Crystal	System	Functional	Remark	Initial-state In 1s binding-energy shift (relative to its element's mean in the defect-free film) [eV]	Initial-state In 1s binding-energy shift (relative to the same atom without the defect) [eV]
amorphous InGaZnO₄ quenched at 3 K/ps	In atom (neighbours O at 2.08, 2.08, 2.18, 2.18 and 2.25 Å; nearest metal Zn at 2.96 Å; 3.48 Å from the defect) at an O vacancy (charge +2; the missing O was bonded to 2 In and 1 Ga; nearest metals In at 2.5 Å, In at 2.6 Å, Ga at 2.6 Å, Ga at 3.2 Å and Zn at 3.2 Å)	r2SCAN meta-GGA	not checked against measurements; a learned potential made the glass; without the cell's charged background, about 0.2 eV higher per unit of positive charge; with the core hole its sign may differ	0.08	-0.42